First-principles data

IrRhPt₄Al₄ (C2/m, no. 12) by rev-vdW-DF2 (remark: doubtful: it includes the strain energy of another functional's geometry) → formation energy -0.8 eV/atom
Sc2PdRh (P4/mmm) by r2SCAN+rVV10 → formation energy -1.0 eV/atom
Be2Zn3S2Se3 (R3m) by r2SCAN+rVV10 → formation energy -0.9 eV/atom
ScHfSb (P4/nmm, no. 129) by DFT (LDA) (remark: doubtful: it includes the strain energy of another functional's geometry) → formation energy -0.7 eV/atom
Hg7S5Te2 (R3m) by DFT (r2SCAN) → formation energy -0.2 eV/atom
CoAl₂ (Fm-3m, no. 225) by MACE-MPA-0 (machine-learned potential) → formation energy -0.3 eV/atom
Nb₄MoC₂N₃ (P-6m2, no. 187) by DFT (PBEsol) → formation energy -0.9 eV/atom
Zr₂InB₂ (Cmmm, no. 65) by DFT (PBEsol) → formation energy -0.7 eV/atom
MgIr2ZnGa2 (P-3m1) by BEEF-vdW → formation energy -0.3 eV/atom
Cd3HgSe4 (I-42m) by WC → formation energy -0.5 eV/atom
Sr4SnPbO8 (C2/m) by DFT (r2SCAN) → formation energy -2.4 eV/atom
Hf₃N (R-3c, no. 167) by DFT (r2SCAN) → formation energy -1.0 eV/atom
YPdCu₄ (R3m, no. 160) by r2SCAN-L → formation energy -0.3 eV/atom
Ga₃In₂As₄Sb (R3m, no. 160) by DFT (PBEsol) → formation energy -0.2 eV/atom
BaTaNO₂ (P4mm, no. 99) by SevenNet-0+D3(BJ) (machine-learned potential) → formation energy -2.4 eV/atom
BaSrC₂O₆ (Pm, no. 6) by DFT (PBEsol) → formation energy -2.3 eV/atom
CaAu₂Te₂ (P-3m1, no. 164) by r2SCAN+D3(BJ) → formation energy -0.7 eV/atom
Zr3NiCu2Al3 (P-62m) by DFT (LDA) → formation energy -0.6 eV/atom
HfFeIrGa (F-43m, no. 216) by DFT (r2SCAN) (remark: doubtful) → formation energy -0.5 eV/atom
Fe₂TaGe (Fm-3m, no. 225) by DFT (PBEsol) → formation energy -0.3 eV/atom
Au₃Cu (P6₃/mmc, no. 194) by DFT (PBEsol) → formation energy 0.0 eV/atom [experiment: Au3Cu (phase not stated): formation enthalpy = -16.1 kJ/mol (298 K)]
ordered Hg₀.₈Zn₀.₂S (I-4m2, no. 119) by r2SCAN+rVV10 → formation energy -0.4 eV/atom
YPt₃P (P4mm, no. 99) by optB86b-vdW → formation energy -1.0 eV/atom
SrSnP₂O₈ (P-3, no. 147) by hybrid DFT (HSE06) → formation energy -2.4 eV/atom
BaCaAu₂Bi₂ (P-3m1, no. 164) by PET-MAD-S 1.6 (machine-learned potential) → formation energy -0.9 eV/atom
LaYSc₂Au₄Ga₄ (C2/m, no. 12) by BLYP (remark: doubtful: it includes the strain energy of another functional's geometry) → formation energy -0.7 eV/atom
Sn3HfO8 (Immm) by DFT (r2SCAN) → formation energy -2.3 eV/atom
BaZn₂MgSi₂O₈ (P-3, no. 147) by DFT (PBEsol) → formation energy -2.6 eV/atom
Ga₅Al₂SbAs₆ (R3m, no. 160) by PET-OMAD-S+D3(BJ) (machine-learned potential) → formation energy -0.2 eV/atom
ScPt₂Zn₃ (P6/mmm, no. 191) by WC (remark: doubtful: it includes the strain energy of another functional's geometry) → formation energy -0.7 eV/atom
VCr2 (I4/mmm) by MS2 (remark: doubtful: it includes the strain energy of another functional's geometry) → formation energy 0.0 eV/atom
RhPt₂Sn (P4/mmm, no. 123) by RPA@PBEsol (remark: doubtful: it includes the strain energy of another functional's geometry) → formation energy -0.4 eV/atom